DFT results

| Compound | Space group | Case | Theory | Remark | Ionization potential [eV] |
|---|---|---|---|---|---|
| tetragonal AgIn2AsTe2 | I-4m2 | (116) face, outermost layer AgIn2AsTe2, subsurface AgIn2AsTe2, from the bulk band edges | r2SCAN+rVV10 | - | 5.0 |
| tetragonal TlPrMo2O8 | P4/nnc | (112) face, outermost layer O, subsurface O and O, from the bulk band edges | r2SCAN | 4f levels left out | 7.2 |
| Cu2Ga2Se3S | C2 | (11-1) surface, ending in CuGaSeS over Cu, from the bulk band edges | r2SCAN | - | 5.1 |
| triclinic La4Zr3O12 | P-1 | (010) face, outermost layer O, subsurface ZrO, from the bulk band edges | r2SCAN | - | 6.3 |
| monazite-type LaAsO4 | P21/c | (010) surface, ending in half a plane of O over O, from the bulk band edges | r2SCAN | - | 7.6 |
| Y3AlO6 | Cmc21 | (010) surface, ending in 2 O over O, from the bulk band edges | r2SCAN | - | 7.2 |
| triclinic BaCr2(P2O7)2 | P-1 | (010) face, outermost layer a half-occupied layer of Ba, subsurface O, from the bulk band edges | HSE06 | - | 7.3 |
| double perovskite Sr2YTaO6 | - | (001) face, outermost layer 2 O, subsurface YTa, from the bulk band edges | r2SCAN | - | 5.9 |